compound	space group	system	method	result
CdIn2Ga2P4Se	R3m	(11-20) surface	r2SCAN+rVV10	surface energy γ 0.73 J m-2
Bi4 Sb2 Zn3	P-1, triclinic	(110)-oriented surface	r2SCAN+rVV10	vacuum work function 4.22 eV
CaCrO4	I41/amd	-	HSE06 hybrid DFT	calculated Eg 3.84 eV
HfZr2SnO8	P2	-	HSE06 hybrid DFT	calculated Eg (direct) 5.38 eV